Computed values

r2SCAN meta-GGA run on amorphous ternary oxide containing indium and gallium in a mole ratio of 2 to 1, In atom (bonded to 6 O at 2.10 to 2.24 Å), pristine, quenched model 3 (remark: such values missed their lab check, which had only other elements; a learned potential made the glass) finished: C_Q(¹¹⁵In) = 119 MHz, asymmetry η_Q of the quadrupole coupling tensor = 0.30
PBEsol on HSE06 geometries run on GaN, gallium-site lithium paired with gallium-site indium, charge -1, spin 1/2, about Cs symmetry, nucleus: N with 3 Ga at 1.94 Å and 1 Li at 2.36 Å, with the most spin finished: isotropic hyperfine parameter A_iso of ¹⁴N = 17.1 MHz, ¹⁴N dipolar HFCC A_dip (A∥ = A_iso + 2A_dip) = 23.9 MHz, e²Qq/h (¹⁴N) = 1.88 MHz, ∫(ρ↑ − ρ↓) dV over the atom's Voronoi cell = 0.515 electrons
r2SCAN ΔSCF run on amorphous mixed oxide of indium, gallium and zinc in the atomic proportions 1:2:1, Ga atom (neighbours O at 1.87, 1.87, 1.89, 2.01 and 2.16 Å; nearest metal Zn at 2.83 Å; 2.48 Å from the defect) at an O vacancy (charge +2; the missing O was bonded to 2 Ga and 1 Zn; nearest metals Ga at 2.5 Å, Zn at 2.7 Å, Ga at 2.7 Å, Ga at 2.9 Å and Ga at 3.1 Å) (remark: not checked against measurements; a learned potential made the glass; without the cell's charged background, about 0.2 eV higher per unit of positive charge) finished: Ga 2p core-level binding energy shift relative to the Ga average in the defect-free film = 0.77 eV
r2SCAN+rVV10//rev-vdW-DF2 run on dissociation of adsorbed HCOOH to adsorbed HCOO and H on Ir(211) with 1.6 preadsorbed acetylacetonate ligands per nm², 1.82 nm² cell, acac: acetylacetonate (remark: the same calculation in rev-vdW-DF2 missed its lab check on clean surfaces' barriers; the layer rearranges into a lower form than its reference; the layer has a lower arrangement that the search missed; counts from the reactant's rearranged layer; the top may be too high, as its layer is in a higher form than the reactant's; the search may have missed a lower arrangement of the layer) finished: forward barrier E_a,fwd, referenced to the adsorbed reactant = 0.35 eV, reverse activation barrier from the separately adsorbed products = 1.77 eV
r2SCAN-D4/SMD//B3LYP-D4 run on conversion of Br2 and AlCl2(NH2)(H2O) to NH2Br and AlBrCl2(H2O) in an aqueous medium, 1 M in pure H2O, no dissociation, no explicit solvent waters (remark: checked against only a few measurements) finished: reaction Gibbs energy Δ_rG at 25 °C = 55.3 kJ/mol
r2SCAN+rVV10//rev-vdW-DF2 run on reaction SiHCl3* → SiCl3* + H* on Co/Si-terminated CoSi(100) precovered with 1.9 (EtCp) per nm², slab area 1.56 × 10⁻¹⁴ cm² per cell (remark: the same calculation in rev-vdW-DF2 missed its lab check on clean surfaces' barriers; the slab's lower magnetic state isn't used; it binds differently on the clean surface; the clean surface's cell may differ in width; the clean surface's value is doubtful) finished: change in transition-state energy from the clean surface, with both energies relative to the gas = 1.18 eV
optB88-vdW//rev-vdW-DF2 run on CCCC(C)O adsorbed on Al/Cu-terminated η2-CuAl(001) (axes b < c < a) (remark: the same calculation in rev-vdW-DF2 missed its lab check; the surface itself rearranges) finished: reaction energy to form it from the gases CH4, H2O and H2 = 8.43 eV
PBE0-D3(BJ)/SMD//B3LYP-D4 run on aqueous-phase scission of the scandium–nitrogen bond in ScF2(H2O)-NHSc(OH)2(H2O) (a molecular model for ScN) by the HF2⁻ ion, 3 extra explicit H2O, [etchant] = 1 M, incoming ligand coordinates to the metal first (remark: this method missed its lab check; includes the metal's uptake of water; the metal may hold too few waters; forms with a further bridge, which can be much lower, were left out) finished: G_rel of the product complex (25 °C, reference: infinitely separated reactants) = -177.1 kJ/mol
r2SCAN+rVV10 run on wurtzite GaN co-doped with Sr (4.17% of cation sites) and Sn (4.17% of cation sites), zero pressure, single Ga44Sr2Sn2N48 SQS realization, uniform (no nucleation or domain walls) switching through the layered hexagonal structure (remark: this method missed its lab check; real films switch at far lower fields) finished: ideal coercive field from the steepest point of the switching energy profile, forward = 39.0 MV/cm, intrinsic coercive field from the maximum slope of the switching path, backward = 38.7 MV/cm
r2SCAN+rVV10 run on shorted capacitor of wurtzite Al0.67Sc0.33N (0001) on Pt(111) and under W-ended WN(0001), 8 cation planes thick, ordered alloy with zigzag chains of the rarer cation, fcc Pt and NiAs-type WN strained to fit the film, abrupt single-domain model, polarized toward the top interface, at the interface that the polarization points away from (remark: not checked against measurements) finished: surface density of contacts between the film's Al and the electrode's Pt = 21.7 per nm², shortest Al(film)–Pt(electrode) distance = 3.01 Å, average Al(film)–Pt(electrode) contact distance = 3.04 Å
G0W0@ωB97X-D3(BJ)//ωB97X-D3(BJ) run on gaseous Al(allyl), name: (allyl)aluminium (remark: not checked against measurements) finished: binding energy of occupied level 2, counted from the highest, with levels of like energy grouped = 8.5 eV, binding energy of occupied level 3, counted from the highest, with levels of like energy grouped = 12.9 eV, binding energy of occupied level 4, counted from the highest, with levels of like energy grouped = 13.4 eV, binding energy of occupied level 5, counted from the highest, with levels of like energy grouped = 13.6 eV, binding energy of occupied level 6, counted from the highest, with levels of like energy grouped = 14.9 eV, binding energy of occupied level 7, counted from the highest, with levels of like energy grouped = 16.5 eV
r2SCAN molecular dynamics run on AlN (P63mc), PKA on the Al sublattice, wurtzite phase, PKA bonded to 4 N, 192 atoms, T = 0 K, launched ~3° off [000-1] and 69° off the vector to a bonded neighbor, aimed to miss the N atom 3.1 Å ahead by 0.2 Å finished: max. PKA displacement (E_PKA = 35.7 eV) = 2.02 Å, max. PKA displacement (E_PKA = 42.8 eV) = 2.12 Å, max. PKA displacement (E_PKA = 51.4 eV) = 2.23 Å, max. PKA displacement (E_PKA = 61.6 eV) = 2.38 Å, max. PKA displacement (E_PKA = 74 eV) = 2.55 Å, max. PKA displacement (E_PKA = 88.7 eV) = 2.87 Å
harmonic transition-state theory on RPBE//rev-vdW-DF2 run on the reaction Si3H8* → SiH3SiHSiH3* + H* on Mo/Si-terminated tetragonal MoSi2(110) (remark: an adsorbate has partly split; it probably has a faster way to split) finished: base-10 logarithm of the forward reaction rate constant in s⁻¹ at 200 °C = 9.8, base-10 logarithm of the forward reaction rate constant in s⁻¹ at 300 °C = 10.3, base-10 logarithm of the forward reaction rate constant in s⁻¹ at 400 °C = 10.7, log10 of the reverse rate constant in s⁻¹ at 300 °C, per site at unit coverages = 9.0
r2SCAN meta-GGA run on amorphous mixed oxide of indium, gallium and zinc in the atomic proportions 2:3:1, O atom (bonded to 1 In and 2 Ga; 3.95 Å from the defect) at interstitial H (charge -1; as H on metal; nearest metals In at 1.8 Å, Zn at 1.9 Å, Ga at 2.3 Å, In at 2.6 Å and In at 3.5 Å) (remark: such values missed their lab check; a learned potential made the glass; usually not the lowest form at this charge; includes a lasting rearrangement of the glass) finished: C_Q (e²qQ/h) of ¹⁷O = 3.37 MHz, asymmetry η_Q of the quadrupole coupling tensor = 0.72
r2SCAN meta-GGA run on Ti5Si3 (P63/mcm), silicon-site vanadium (remark: not checked against measurements) finished: dissolution energy of V with elemental bulk V and Si as reference states = 3.08 eV
rev-vdW-DF2 on r2SCAN+rVV10 geometries run on a-Al2SiO5, reaction Si-O + H2 → Si-H + H-O of one molecule with one Si-O bond, lowest value found among bonds of this type (remark: barely checked against measurements; a learned potential made the glass; probably about 0.2 eV too low, to judge by coupled cluster on molecules; the search is unsure in glasses with a metal; the attacked bond doesn't fully break) finished: ΔE‡ (relative to the separated gas molecule and glass) = 1.26 eV